formula	case	functional	remark	shift of the vacuum level from the unmodified surface (against the potential deep in the slab) [eV]
initially bare Si(100), with buckled dimers (p(2×2)), after adsorbing 8.5 Cl per nm²	1.18 nm² cell	r²SCAN+rVV10	a rebuilt layer, which a real surface needn't reach; this method missed its lab check on level shifts	0.61
initially clean monoclinic HfO2(-111) with 0.8 O atoms per nm² replaced by S	1.31 nm^2 surface supercell	r²SCAN+rVV10	-	0.25
initially bare β-Si3N4(10-10), after adsorbing 4.5 HCl per nm²	1.32 nm² cell	RPBE//r²SCAN+rVV10	a rebuilt layer, which a real surface needn't reach	-0.46
initially bare anatase TiO2(101), after replacing 0.9 O per nm² by 2 Cl each	1.16 nm² cell	RPBE//r²SCAN+rVV10	-	0.46
clean (10-10) surface of AlN following HCl adsorption to a coverage of 4.3 molecules/nm²	0.93 nm^2 surface supercell	r²SCAN+rVV10	-	1.67
(101) surface of α-cristobalite SiO2 with 4.9 single silanols per nm², after replacing 1.2 OH per nm² with F	1.63 nm^2 surface supercell	RPBE//r²SCAN+rVV10	-	0.14
initially bare amorphous Al2O3, after replacing 0.9 O per nm² by 2 Cl each	1.11 nm² cell	r²SCAN+rVV10	a rebuilt layer, which a real surface needn't reach; one patch of a glass that a learned potential made	0.66